Computed values

LaAuSn(10-12) surface (#186), half a plane of Au termination above Sn and 2 La by r²SCAN → WF 3.22 eV
Nb2S9 (P-1), Br on S's site, site 2i at 0.4 0.09 0.21 by HSE → E(0/-) - E_VBM 0.63 eV, E_CBM - E(0/-) 1.41 eV
Zr2Ni2GaBi(112) surface (#122), GaBi termination above 2 Ni by r²SCAN → WF 4.77 eV
Cd4ZnTe5 (#160), interstitial tellurium (Te_i) by r2SCAN+rVV10 with HSE06 band edges → E(+/0) - E_VBM 0.46 eV, E_CBM - E(+/0) 1.11 eV
Ca3SeS2 (#164), interstitial calcium (Ca_i), in the growth that favours it most by r2SCAN with HSE06 band edges (remark: further charges may be stable) → midgap formation energy 2.12 eV
Ce2IrIn8(113) surface (#123), 2 In termination above CeIn by r²SCAN → surface energy 0.91 J m⁻²
NbCoRuZn(110) surface (#216), NbCoRuZn termination above NbCoRuZn by r²SCAN → WF 4.57 eV
alpha-strontium phosphate(0001) surface (#166), Sr termination above 3 O, from the bulk band edges by HSE → EA -2.06 eV